Calculated properties

Ga2AsSb (space group Pmn21), Si substituting for Ga (next to 1 As and 3 Sb), 1 in 16; r²SCAN; unit-cell parameter a: 4.186 Å; b-axis lattice constant: 8.371 Å; unit-cell parameter c: 5.893 Å; doped-site bond distance d_avg, averaged over the 4 nearest neighbours: 2.558 Å; volumetric strain based on volume per atom: 0.606 %
La3Ag4Sn2Ge2 (space group C2/m, monoclinic), In_Sn defect, 1-in-6 replacement; rev-vdW-DF2 (remark: doubtful: it includes the strain energy of another functional's geometry); substitution energy E_sub: 0.29 eV
MoPt3 (space group P4/mmm, tetragonal), Pt_Mo^{0} defect, 36-atom simulation cell; OFR2; density of states within about 0.4 eV of the Fermi energy: 0.841 states/eV per atom
Co3Ga3Ge (space group R-3m, rhombohedral), Co_Ga^{0} defect, 28 atoms per supercell, pure elements as reference; GGA-PBEsol; E_f: 0.88 eV